Computed values

According to r2SCAN on HSE06 geometries, a defect pair of an interstitial hydrogen atom and beryllium on the aluminum site in AlN (charge -1, spin 1/2, about Cs symmetry, nucleus: Al with 4 N at 1.90 to 1.92 Å and 1 H at 2.05 Å, 2.05 Å from the atom with the most spin) (remark: this charge is never the stable one; the sign means little, as η is near 1) has a ²⁷Al quadrupolar coupling constant of -1.82 MHz.